First-principles data

crystal & symmetry & functional & remark & result \\
\hline
GeSi6C7 & R3m, rhombohedral & GGA-PBEsol & - & hole eff. mass (directional harmonic avg.) 0.616 m_0; arithmetic mean of the Voigt and Reuss shear moduli 180.2 GPa; E_VRH 423.2 GPa; elastic stiffness c11 480.0 GPa; elastic stiffness c12 112.5 GPa \\
Mg2SnHg3Se3Te3 & Cm, monoclinic & r2SCAN meta-GGA & doubtful: two programs disagree under PBEsol & hole eff. mass (directional harmonic avg.) 0.508 m_0 \\
SnHgSe2 & P63mc, hexagonal & rVV10 & - & hole eff. mass (directional harmonic avg.) 0.477 m_0; arithmetic mean of the Voigt and Reuss shear moduli 6.13 GPa; E_VRH 16.87 GPa; elastic stiffness c11 36.42 GPa; elastic stiffness c12 19.45 GPa \\
CsNa2Bi & R-3m, rhombohedral & r2SCAN meta-GGA & - & hole eff. mass (directional harmonic avg.) 0.178 m_0 \\
MgZnSeTe & Cc, monoclinic & GGA-PBEsol & - & hole eff. mass (directional harmonic avg.) 0.343 m_0; arithmetic mean of the Voigt and Reuss shear moduli 18.06 GPa; E_VRH 48.18 GPa; ν (Hill average) 0.334; vL (polycrystal) 4.005 km/s \\
Li2RbPS4 & I-42m & r2SCAN+SOC & - & hole eff. mass (directional harmonic avg.) 1.832 m_0 \\
Cd2ZnTe3 & Cmc21 & r2SCAN+rVV10 & - & hole eff. mass (directional harmonic avg.) 0.260 m_0 \\
Ag3TaSSe3 & R3m, rhombohedral & r2SCAN meta-GGA & - & hole eff. mass (directional harmonic avg.) 0.696 m_0 \\
chalcopyrite silver gallium telluride & - & DFT-LDA & doubtful: the gap is so narrow that the bands may be inverted & hole eff. mass (directional harmonic avg.) 0.072 m_0 \\
SnPb3Se3Te & R3m & r2SCAN+SOC & doubtful & hole eff. mass (directional harmonic avg.) 0.416 m_0 \\
titanium orthosilicate (TiSiO4) & I41md, tetragonal & SOGGA & - & hole eff. mass (directional harmonic avg.) 1.519 m_0 \\
BeCd2Hg2Te5 & P1, triclinic & r2SCAN meta-GGA & - & hole eff. mass (directional harmonic avg.) 0.173 m_0; highest Γ-point phonon frequency of the simulation cell 402.5 1/cm; formation energy referenced to the I-4 phases of BeCd4Te5 and BeHg4Te5 1.975 meV/atom \\
Sc2Ti4O11 & C2/m, monoclinic & AM05 & - & hole eff. mass (directional harmonic avg.) 2.052 m_0 \\
LiZn2InSe4 & I-42m & vdW-DF2 & - & hole eff. mass (directional harmonic avg.) 0.290 m_0 \\
In2AlGaSbAs3 & Cm & r2SCAN meta-GGA & - & hole eff. mass (directional harmonic avg.) 0.101 m_0 \\
Sr4PbTe5 & I4/mmm, tetragonal & optB88-vdW & - & hole eff. mass (directional harmonic avg.) 0.227 m_0 \\